Task: estimate the PET-OMAD-S (machine-learned potential) result for La2AgSi2 (010) (space group C2/m) (t_film = 4.4 Å).
Answer: surface energy 1.02 J/m²

Q: What does DFT-PBEsol give for the (100) surface of stannite Cu2HgGeS4 (space group I-42m) (10.9 Å film)?
A: The surface energy is 0.75 J/m².

Task: estimate the hybrid DFT (HSE06) result for TaMo2N3 (10-10) (space group P-31m) (t_film = 8.6 Å) (remark: doubtful: it includes the strain energy of another functional's geometry).
Answer: surface energy 2.73 J/m²

Q: What does hybrid DFT (HSE06) give for V2PdAgS4 (11-20) (space group P-3m1) (t_film = 4.7 Å) (remark: doubtful: it includes the strain energy of another functional's geometry)?
A: The surface energy is 1.00 J/m².